Computed values

When tetragonal Li2PdH2 in I4/mmm is calculated with r2SCAN, the r2SCAN electron-phonon resistivity at room temperature in the lowest-resistivity direction, including any SOC correction is 7.35 micro-ohm cm.